Computed values

LiNb3O8 (Cmcm) was studied in r2SCAN shifted to the HSE06 gap, where its photon energy hν at the 1 per micron onset of direct absorption equals 4.39 eV, its calculated absorption threshold measured from the band-gap energy equals 0.23 eV, its photon energy hν at the 10 per micron onset of direct absorption equals 4.76 eV, its coefficient of direct absorption for 589 nm light equals 0.00 per μm and its ideal PCE at 0.5 μm absorber thickness (direct transitions only) equals 0.0 %.
Within DFT-r2SCAN, ScAuIn2 (P4/mmm) is found to have a Re(ε) at 633 nm of -4.3 and an imaginary part of the dielectric constant at a wavelength of 633 nm of 25.
Within DFT-r2SCAN, NiAu2Sn4 (No. 166) is found to have an average partial charge on nickel by Bader partitioning of -0.23 e, an average partial charge on gold by Bader partitioning of -0.88 e and an average partial charge on tin by Bader partitioning of 0.50 e.
V4CrMn5 (No. 123) was studied in DFT-r2SCAN (remark: metallic, and in good metals electrons carry most of the heat), where its B/G equals 1.18, its longitudinal sound velocity equals 5.48 km s⁻¹, its transverse sound velocity equals 3.46 km s⁻¹, its average sound velocity equals 3.81 km s⁻¹, its Debye temperature T_D equals 476 K and its lower limit of lattice thermal conductivity equals 1.2 W/(m·K).
AgMgF3 (No. 62) was studied in DFT-r2SCAN, where its E_form equals -2.78 eV per atom.
Ru5Si3 (No. 193) was studied in DFT-r2SCAN, where its reflectance at a wavelength of 450 nm equals 53 %, its reflectance at a wavelength of 550 nm equals 50 %, its reflectance at a wavelength of 633 nm equals 55 % and its reflectance at a wavelength of 650 nm equals 55 %.
Within DFT-r2SCAN, SrMgCu (P-62m) is found to have a Bader volume averaged over Sr sites of 21.6 Å3, a Bader volume averaged over Mg sites of 15.1 Å3 and a Bader volume averaged over Cu sites of 40.5 Å3.
Within r2SCAN+rVV10, PbPtH2F8 (C2/m) is found to have a density of states effective mass for electrons of 3.5 m_e, a CB effective density of states at 300 K of 1.7e+20 cm⁻³, an E_CB2 − E_CB1 of 0.47 eV, a m_h of 1.6 m_e, a hole density-of-states effective mass of 5.4 m_e and a N_v at 300 K of 3.1e+20 cm⁻³.
Ag3ZnGa6 (P-3m1) was studied in DFT-r2SCAN, where its unscreened free-electron (Drude) plasma energy equals 7.42 eV, its lowest principal unscreened plasma frequency equals 5.77 eV, its ħω of the lowest plasmon equals 12.28 eV, its −ε_1/ε_2 at 633 nm equals 1.3, its solar energy absorption of an opaque layer equals 17 % and its visible light transmittance of a 10 nm film equals 13 %.
Within r2SCAN+rVV10 shifted to the HSE06 gap, BaAg2SiTeS3 (No. 1) is found to have a calculated absorption threshold measured from the band-gap energy of 0.94 eV, a photon energy hν at the 10 per micron onset of direct absorption of 3.23 eV, a coefficient of direct absorption for 589 nm light of 0.15 per μm and an ideal PCE at 0.5 μm absorber thickness (direct transitions only) of 9.0 %.
LaYAu2Ge2 (P3m1) was studied in DFT-r2SCAN, where its CIELAB lightness equals 81, its color coordinate a* equals 1, its CIELAB yellow-blue coordinate b* equals 12 and its CIELAB chroma C* equals 12.
Fr2KRuF6 (No. 225) was studied in DFT-r2SCAN, where its unsigned on-site spin magnetic moment (Ru, w/ SOC) equals 0.64 μB and its total spin magnetic moment with spin-orbit coupling equals 0.99 μB per formula unit.
Mn5Cr4O12 (No. 2) was studied in r2SCAN+U, where its second-order elastic constant C11 equals 265 GPa, its second-order elastic constant C12 equals 157 GPa, its second-order elastic constant C13 equals 113 GPa, its second-order elastic constant C22 equals 229 GPa, its second-order elastic constant C23 equals 150 GPa and its second-order elastic constant C33 equals 263 GPa.
Sc7BiP5 (No. 63) was studied in DFT-r2SCAN, where its phosphorus 3p occupation number per atom equals 4.1 and its mean energy of the filled phosphorus 3p states measured from the Fermi level equals -3.16 eV.
Within DFT-r2SCAN, Ta4Nb3Au2 (No. 12) is found to have an E_form of -0.03 eV per atom.
Within DFT-r2SCAN, Mg2Ir3P (No. 166) is found to have an ω_p of 3.32 eV, an RMS Fermi velocity of 4.08 ×10⁵ m/s, a resistivity–mean free path product (ρλ) of 19.0 ×10⁻¹⁶ Ω m², a lowest Drude plasma frequency of 2.81 eV, a max. plasma freq. of 4.15 eV and a resistivity–mean free path product along the best axis of 13.3 ×10⁻¹⁶ Ω m².